[revPBE+D3] rock salt rubidium iodide (Fm3̄m): ΔH_f = -1.53 eV/atom [measured: formation enthalpy = -332 kJ/mol (298 K)]
[r2SCAN0] AgAsSe2 (R-3m): ΔH_f = -0.07 eV/atom [measured: AgAsSe2 (phase not stated): formation enthalpy = -54.4 kJ/mol (298 K, EMF)]
[PBE] Ru2VGe (Fm-3m): magnetization M = 0.25 μB/atom
[r2SCAN0] KYbSiS₄ (P2₁): Yb spin moment = 0.99 Bohr magnetons